Calculated properties

formula; space group; case; theory; remark; result
SrIr2Zn; R-3m, No. 166; neutral missing Zn atom (v_Zn), 32-atom cell, from the pure elements; HSE; doubtful: it includes the strain energy of another functional's geometry; formation enthalpy 2.60 eV
BaSrRhGe; R3m, No. 160; -; PET-MAD-S 1.6 (machine-learned potential); -; min. optical phonon freq. at Γ (imag. as negative) 62.35 cm^-1
MnGa4Al; I4/mcm, No. 140; -; HSE; -; "DOS within ~0.4 eV of EF 0.309 states/eV per atom; spin polarization around the Fermi energy -43.32 %; maximum site-projected spin moment 3.122 μ_B"
W4Pt5Cu; P4/mmm; -; MACE-MPA-0 (machine-learned potential); -; "C44 142.9 GPa; Poisson's ratio (Voigt–Reuss–Hill average) 0.294; longitudinal wave speed cL in a polycrystal 4.734 km s⁻¹; transverse sound velocity vt of the polycrystalline aggregate 2.557 km s⁻¹; Debye temperature ΘD from the average sound velocity 342.6 K"
InAlB4N6; P3m1; Ga substituting for In, 1 in 4; r²SCAN; -; "cell parameter a 2.790 Å; unit-cell edge length c 14.11 Å; average nearest-neighbor distance at the 4-coordinate dopant site 1.921 Å; relative variation of the volume per atom -1.511 %"
Ga4Al4AsSb7; Cm, No. 8; -; optB88-vdW; -; "calculated widest band gap in the vicinity of the Fermi level 0.362 eV; calculated energy of the lowest unoccupied state relative to the highest occupied state 0.362 eV"
CsAg3Br6; P1, No. 1; neutral missing Ag atom (v_Ag) (6-fold site), 30-atom cell, from the pure elements; r²SCAN+D3(BJ)-ATM; -; formation enthalpy 1.57 eV
(11-20) RbLiPbCl6 surface; P312, No. 149; 13.2 Å film; r²SCAN; -; conduction band minimum below the vacuum level 6.39 eV
(010) Cs2LiSb surface; Cmcm, No. 63; 21.8 Å film; PET-OMat-S (machine-learned potential); -; γ_surf 0.30 J/m2
lanthanum monosilicate (La2SiO5); P21/c, No. 14; Ba-for-La substitution (Ba_La) (7-fold site), 1 in 8; AM05; -; "net spin magnetisation per cell 1 μ_B; maximum site-projected spin moment 0.548 μ_B"
SrMgPt2Sn; I-4m2, No. 119; -; PET-MAD-S 1.6 (machine-learned potential); -; average volume per atom 22.3 Å³ per atom
AlSnO3; P-31m; (10-10) surface, 8.6 Å film; mBEEF; -; ionization potential 7.54 eV
Fe3InPb2; Cmmm, No. 65; -; PET-OMat-S (machine-learned potential); -; average volume per atom 19.6 Å³ per atom
(11-20) Hg3Zn2Te5 surface; R3m, No. 160; 6.7 Å film; r²SCAN; -; γ_surf 0.20 J/m2
BiTaO4; Cm; (010) surface, 5.9 Å film; HSE; -; "average nearest-neighbour interatomic distance 1.921 Å; slab thickness d between the centres of the outermost atoms 4.910 Å; smallest interatomic separation 1.852 Å"
CaZrIr2; P4/mmm; (110) surface, 9.1 Å film; HSE; -; calculated energy band gap 0.00 eV
Ru2RhCo3Al6; Pm, No. 6; neutral missing Co atom (v_Co) (site 2 of 3), 36-atom cell; HISS; -; DOS within ~0.4 eV of EF 0.171 states/eV per atom
HfZr3Al2; P-3m1, No. 164; -; GGA-PBEsol; -; "longitudinal wave speed cL in a polycrystal 5.199 km s⁻¹; transverse sound velocity vt of the polycrystalline aggregate 2.889 km s⁻¹; Debye temperature ΘD from the average sound velocity 354.1 K"
(001) Zn2WO4 surface; C2/c, No. 15; 10.8 Å film; r²SCAN; -; "average nearest-neighbour interatomic distance 1.856 Å; slab thickness d between the centres of the outermost atoms 10.71 Å; smallest interatomic separation 1.713 Å"
NbSe2I2; C2/m, No. 12; -; HSE06+D3; -; average volume per atom 30.5 Å³ per atom
TiMo3Se3Te5; P1, No. 1; -; LDA; -; DOS within ~0.4 eV of EF 0.482 states/eV per atom
Mg2Rh3In; P4/mmm, No. 123; -; PET-MAD-S 1.6 (machine-learned potential); -; incompressibility 124 GPa
(110) Ti6N5 surface; C2/m, No. 12; 4.3 Å film; HISS; -; DOS within ~0.2 eV of EF 0.580 states/eV per atom
AlGeTe3; -; 2D sheet; r²SCAN; -; conduction band minimum below the vacuum level 3.93 eV
(11-20) HfTaNb surface; P3m1, No. 156; 4.7 Å film; GGA-PBEsol; -; work function φ 4.42 eV
NaYP2S6; P-1, No. 2; neutral missing S atom (v_S) (site 2 of 6), 40-atom cell; HSE; -; "average outward breathing displacement of the defect's nearest neighbours -0.291 Å; maximum host-atom displacement 0.322 Å"
(11-20) ε-tungsten hemicarbide surface; -; 10.4 Å film; r²SCAN; -; DOS within ~0.2 eV of EF 0.568 states/eV per atom
Ag2SbBS4; Pmn21, No. 31; neutral B-on-S antisite (B_S) (site 1 of 3), 32-atom cell; r²SCAN50; -; "calculated energy of the lowest unoccupied state relative to the highest occupied state 2.869 eV; net spin magnetisation per cell 1 μ_B; maximum site-projected spin moment 0.198 μ_B"
ZrAuIn; F-43m, No. 216; -; GGA-PBEsol; doubtful: two programs disagree under PBEsol; refractive index n (λ = 193 nm) 1.193
(100) TiV2Mn surface; Immm, No. 71; 8.8 Å film; BEEF-vdW; doubtful: it includes the strain energy of another functional's geometry; γ_surf 2.63 J/m2
NaTlO; Pmmn, No. 59; Mn-for-Tl substitution (Mn_Tl), 1 in 8; TASK; -; "net spin magnetisation per cell 6 μ_B; maximum site-projected spin moment 4.466 μ_B"
(100) CrIr surface; Pmma, No. 51; 10.4 Å film; rMS-RPBEl; -; work function φ 4.81 eV